Simulation summary

Compound, Space group, Functional, Result
tetragonal Mg4Sc, "I4/m, no. 87", r2SCAN, NN Mg–Mg separation 3.05 Å; Sc–Mg nearest-neighbor distance 3.19 Å
monoclinic CsS4VY, "P21/m, no. 11", r2SCAN+rVV10, V–S nearest-neighbor distance 2.14 Å; Y–S nearest-neighbor distance 2.77 Å; Cs–S nearest-neighbor distance 3.38 Å
tetragonal B2MoW, "I-4m2, no. 119", r2SCAN, NN B–B separation 1.88 Å; Mo–B nearest-neighbor distance 2.31 Å; W–B nearest-neighbor distance 2.32 Å
tetragonal As2Rh5Y2, "P4/mmm, no. 123", r2SCAN, Rh–As nearest-neighbor distance 2.35 Å; NN Rh–Rh separation 2.91 Å; Y–Rh nearest-neighbor distance 2.91 Å
L12 AlFe3, -, r2SCAN, Fe–Al nearest-neighbor distance 2.58 Å; NN Fe–Fe separation 2.58 Å
hexagonal GaHf3Sb2Ti3, "P-62m, no. 189", r2SCAN, Ti–Ga nearest-neighbor distance 2.58 Å; Ti–Sb nearest-neighbor distance 2.83 Å; Hf–Ga nearest-neighbor distance 2.86 Å
tetragonal CuHfMoTi, "P4mm, no. 99", r2SCAN, Ti–Mo nearest-neighbor distance 2.69 Å; Ti–Cu nearest-neighbor distance 2.76 Å; Hf–Cu nearest-neighbor distance 2.81 Å
trigonal CeCl6InSr, "P-31c, no. 163", r2SCAN+U, Ce–Cl nearest-neighbor distance 2.78 Å; Sr–Cl nearest-neighbor distance 2.90 Å; In–Cl nearest-neighbor distance 3.21 Å
orthorhombic Au5Ca2Pd5, "Pmmm, no. 47", r2SCAN, NN Pd–Pd separation 2.70 Å; Pd–Au nearest-neighbor distance 2.73 Å; Ca–Au nearest-neighbor distance 3.07 Å
tetragonal CaMg2Sc, "P4/mmm, no. 123", r2SCAN, Sc–Mg nearest-neighbor distance 3.14 Å; Ca–Mg nearest-neighbor distance 3.42 Å
trigonal CaCu2F9, "P321, no. 150", r2SCAN, Cu–F nearest-neighbor distance 1.82 Å; Ca–F nearest-neighbor distance 2.25 Å
tetragonal AgBr4Li2Rb, "I-42m, no. 121", r2SCAN+rVV10, Li–Br nearest-neighbor distance 2.63 Å; Ag–Br nearest-neighbor distance 2.69 Å; Rb–Br nearest-neighbor distance 3.32 Å
triclinic GdMo16O44, "P1, no. 1", r2SCAN+U, Mo–O nearest-neighbor distance 1.74 Å; Gd–O nearest-neighbor distance 2.33 Å
tetragonal Ce2O9Th3, "I-4m2, no. 119", r2SCAN+U, Ce–O nearest-neighbor distance 2.28 Å; Th–O nearest-neighbor distance 2.35 Å
tetragonal Ga2InLa2, "P4/mbm, no. 127", r2SCAN, NN Ga–Ga separation 2.60 Å; In–Ga nearest-neighbor distance 2.98 Å; La–Ga nearest-neighbor distance 3.19 Å
tetragonal Ca2InRh4Sn3, "P-4m2, no. 115", r2SCAN, Rh–Sn nearest-neighbor distance 2.57 Å; Rh–In nearest-neighbor distance 2.66 Å; Ca–Sn nearest-neighbor distance 3.37 Å
monoclinic Bi2HfTi3, "C2/m, no. 12", r2SCAN, NN Ti–Ti separation 2.79 Å; Ti–Bi nearest-neighbor distance 2.91 Å; Hf–Bi nearest-neighbor distance 3.01 Å
orthorhombic NbPdZn, "Cmcm, no. 63", r2SCAN, NN Nb–Nb separation 2.66 Å; Pd–Zn nearest-neighbor distance 2.67 Å
tetragonal K2Mg5Sn3, "I4/mmm, no. 139", r2SCAN, Mg–Sn nearest-neighbor distance 2.87 Å; NN Mg–Mg separation 3.11 Å; K–Mg nearest-neighbor distance 3.73 Å
tetragonal CdPt5Sb, "P4/mmm, no. 123", r2SCAN, Pt–Sb nearest-neighbor distance 2.68 Å; Pt–Cd nearest-neighbor distance 2.82 Å
monoclinic Cl2F4FeNa2, "C2/m, no. 12", r2SCAN+U, Fe–F nearest-neighbor distance 1.91 Å; Na–F nearest-neighbor distance 2.26 Å; Fe–Cl nearest-neighbor distance 2.52 Å
monoclinic K6Mg2O5, "C2/m, no. 12", r2SCAN, Mg–O nearest-neighbor distance 1.89 Å; K–O nearest-neighbor distance 2.58 Å
trigonal CSc2, "P-31m, no. 162", r2SCAN, Sc–C nearest-neighbor distance 2.30 Å
tetragonal Ga3GeRhY, "I4mm, no. 107", r2SCAN, Rh–Ge nearest-neighbor distance 2.35 Å; Rh–Ga nearest-neighbor distance 2.40 Å; Y–Ga nearest-neighbor distance 2.99 Å; Y–Ge nearest-neighbor distance 3.01 Å
orthorhombic Ir2LaNiSc2Sn3, "Amm2, no. 38", r2SCAN, Ni–Sn nearest-neighbor distance 2.58 Å; Ir–Sn nearest-neighbor distance 2.69 Å; Sc–Ir nearest-neighbor distance 2.88 Å; La–Ir nearest-neighbor distance 2.98 Å
hexagonal Cu19La5P12, "P-62m, no. 189", r2SCAN, Cu–P nearest-neighbor distance 2.24 Å; La–P nearest-neighbor distance 2.99 Å
monoclinic GaRh4Y4, "C2/m, no. 12", r2SCAN, Rh–Ga nearest-neighbor distance 2.50 Å; NN Rh–Rh separation 2.70 Å; Y–Rh nearest-neighbor distance 2.84 Å
tetragonal Ga2HfPd, "P4/mmm, no. 123", r2SCAN, Hf–Ga nearest-neighbor distance 2.85 Å; Pd–Ga nearest-neighbor distance 2.85 Å
triclinic MnO9P3, "P-1, no. 2", r2SCAN+U, P–O nearest-neighbor distance 1.46 Å; Mn–O nearest-neighbor distance 1.89 Å
triclinic C16H10BrNO3, "P-1, no. 2", r2SCAN+rVV10, H–N nearest-neighbor distance 1.02 Å; C–H nearest-neighbor distance 1.08 Å; C–O nearest-neighbor distance 1.22 Å; NN C–C separation 1.35 Å; C–Br nearest-neighbor distance 1.91 Å
hexagonal Bi2GaHf3Zr3, "P-62m, no. 189", r2SCAN, Hf–Ga nearest-neighbor distance 2.69 Å; Hf–Bi nearest-neighbor distance 2.99 Å; Zr–Ga nearest-neighbor distance 3.01 Å
monoclinic Nb4O15Sr3Ti, "Pc, no. 7", r2SCAN, Nb–O nearest-neighbor distance 1.84 Å; Ti–O nearest-neighbor distance 1.85 Å; Sr–O nearest-neighbor distance 2.57 Å